[HSE06 on r2SCAN+rVV10 geometries] a free-standing (111) film of 3 cation layers cut from polar orthorhombic (Pca21) Hf0.5Zr0.5O2, polar axis c, Hf and Zr in alternate planes, with 1 × (OH⁻ added on the positive face and H⁺ added on the negative face) per 45 Å² cell (remark: this method missed its lab check; sensitive to the arrangement of H; the k-mesh can miss a band edge): bulk-referenced IP on the positive side of the polarization = 7.70 eV, ionization energy from the bulk VBM at the negative polar surface = 7.25 eV
[one-shot HSE06 on r2SCAN+rVV10 orbitals and geometries] slab model of the orthorhombic Pca21 HfO2 (111) surface (free-standing, 8 cation layers), polar axis c, with 4 H2O taken up on each face per 45 Å² cell (remark: this method missed its lab check; some molecules are loosely bound and turn easily; sensitive to the arrangement of H; the k-mesh can miss a band edge): bulk-referenced IP on the positive side of the polarization = 5.03 eV, ionization energy from the bulk VBM at the negative polar surface = 8.22 eV
[one-shot HSE06 on r2SCAN+rVV10 orbitals and geometries] slab model of the orthorhombic Pca21 ZrO2 (110) surface (free-standing, 8 cation layers), polar axis c, at +1.5% biaxial strain, bare (remark: not checked against measurements; the k-mesh can miss a band edge): VBM depth below the mean vacuum level of the two faces = 6.71 eV, electron affinity χ (two-surface average) = 1.46 eV, theoretical band gap (counting any surface states) = 5.3 eV